First-principles data

| Crystal | Space group | Method | Result |
|---|---|---|---|
| ZrPdPt4 | C2/m, No. 12 | r²SCAN | quadrupole coupling size (Pd) 137 MHz; highest NQR line (Pd) 40.8 MHz |
| Ca3ScHf2P6 | C2/m, No. 12 | r²SCAN | quadrupole coupling size (Hf) 227 MHz; highest NQR line (Hf) 48.6 MHz |
| CsClF4 | I4/mcm, No. 140 | r²SCAN | quadrupole coupling size (Cl) 149 MHz; highest NQR line (Cl) 74.7 MHz; field gradient Vzz (F) 23.7 ×10²¹ V/m²; field gradient's asymmetry (F) 0.08 |
| CaMg2CrN4 | Pmn21 | r²SCAN | quadrupole coupling size (Mg) 3.77 MHz; highest NQR line (Mg) 1.04 MHz; field gradient Vzz (Cr) -1.96 ×10²¹ V/m²; field gradient's asymmetry (Cr) 0.58; quadrupole coupling size (Cr) 7.10 MHz; highest NQR line (Cr) 3.75 MHz |
| CoRh6Ga | C2/m, No. 12 | r²SCAN | quadrupole coupling size (Ga) 2.87 MHz; highest NQR line (Ga) 1.50 MHz |
| Y6GeAs2Se3 | C2/m, No. 12 | r²SCAN | quadrupole coupling size (As) 9.70 MHz; highest NQR line (As) 4.89 MHz |
| LaCuGeN | P4/nmm | r²SCAN | quadrupole coupling size (Cu) 7.31 MHz; highest NQR line (Cu) 3.66 MHz; field gradient Vzz (Ge) 2.31 ×10²¹ V/m²; field gradient's asymmetry (Ge) 0.00; quadrupole coupling size (Ge) 11.0 MHz; highest NQR line (Ge) 1.83 MHz |
| LaZrSn | P4/nmm, No. 129 | r²SCAN | quadrupole coupling size (Zr) 7.18 MHz; highest NQR line (Zr) 2.15 MHz; field gradient Vzz (Sn) 0.13 ×10²¹ V/m²; field gradient's asymmetry (Sn) 0.00 |
| CsRb2BO3 | Pmmn | r²SCAN | quadrupole coupling size (Rb) 19.2 MHz; highest NQR line (Rb) 9.74 MHz; field gradient Vzz (B) 2.61 ×10²¹ V/m²; field gradient's asymmetry (B) 0.07; quadrupole coupling size (B) 2.57 MHz; highest NQR line (B) 1.28 MHz |
| LaNb2Ir2 | I4/mmm, No. 139 | r²SCAN | quadrupole coupling size (Nb) 61.3 MHz; highest NQR line (Nb) 10.2 MHz |
| CaCu4Al2 | I4/mmm, No. 139 | r²SCAN | quadrupole coupling size (Cu) 10.9 MHz; highest NQR line (Cu) 5.48 MHz; field gradient Vzz (Al) -0.24 ×10²¹ V/m²; field gradient's asymmetry (Al) 0.00; quadrupole coupling size (Al) 0.844 MHz; highest NQR line (Al) 0.253 MHz |
| Mg2Ga2Al | P4/mbm, No. 127 | r²SCAN | quadrupole coupling size (Al) 7.46 MHz; highest NQR line (Al) 2.24 MHz |